Computed values

Ti2Rh2Co3Ni (Fmmm)
functional: HSE06
lowest optical phonon at the zone centre (negative if imaginary): 115.7 cm⁻¹

WNbFe (Imma)
functional: LAK
density of states within about 0.2 eV of the Fermi level: 0.668 states/eV per atom
spin polarisation near the Fermi level: -8.44 %
largest spin moment on one atom: 2.359 μB

ordered Hg0.5Zn0.5S (Pna21)
functional: PBEsol
energy of formation: -0.51 eV per atom

Lu2RuAgC (P4/mmm)
functional: PBEsol
resistivity times mean free path, ρλ (in the basal plane): 20.98 10⁻¹⁶ Ω m²
resistivity times mean free path, ρλ (along c): 9.501 10⁻¹⁶ Ω m²
Poisson's ratio (Hill average): 0.280
longitudinal speed of sound in a polycrystal: 4.530 km/s
transverse speed of sound in a polycrystal: 2.506 km/s
elastic Debye temperature: 320.0 K

NbMoB2 (Pmc21)
functional: PBEsol
lowest optical phonon at the zone centre (negative if imaginary): 161.4 cm⁻¹
electron-phonon coupling constant λ: 0.674
electrons' mean free path at 300 K: 4.929 nm

Mg6IrRh2Cu3 (C2/m), at 12 GPa
functional: PET-OMAD-S (machine-learned potential)
lowest optical phonon at the zone centre (negative if imaginary): 58.95 cm⁻¹

Cu3UO4 (I4/mmm)
functional: PBEsol
energy of formation: -1.33 eV per atom

In2SeBr4 (I4/mmm)
functional: DD-r2SCANH
computed band gap: 2.56 eV

NbAs (I41md), -1% biaxial strain in the (110) plane
functional: LDA
lowest optical phonon at the zone centre (negative if imaginary): 153.6 cm⁻¹

Cs2AgScBr6 (Fm-3m)
functional: PBEsol
remark: without LO-TO splitting
top optical phonon: 229 cm⁻¹

MgZn2S2Se (Imm2)
functional: LDA
remark: doubtful: it includes the strain energy of another functional's geometry
energy of formation: -0.95 eV per atom

Ag4Cu3AuSb4 (I-42m)
functional: PET-MAD-S 1.6 (machine-learned potential)
highest zone-centre vibration of the computed cell: 176.0 cm⁻¹
energy of mixing from AgCuSb and AgAuSb in the P4/nmm structure: 9.367 meV/atom

LuScTi4Co6 (I4/mmm), at 2.5 GPa
functional: PBEsol
lowest optical phonon at the zone centre (negative if imaginary): 82.90 cm⁻¹

Ag2PbCl4 (C2/m)
functional: WC
shear modulus (Hill average): 5.90 GPa
Young's modulus (Hill average): 16.55 GPa
Poisson's ratio (Hill average): 0.402
longitudinal speed of sound in a polycrystal: 2.664 km/s
transverse speed of sound in a polycrystal: 1.078 km/s

Cr2NiPtN (P4/mmm)
functional: r2SCAN+rVV10
remark: doubtful: it includes the strain energy of another functional's geometry
energy of mixing from Ni3PtN and Cr3PtN in the Pm-3m structure: -170.7 meV/atom

Ca2Pd2CoNiP4 (C222)
functional: HISS
volume: 15.6 Å³ per atom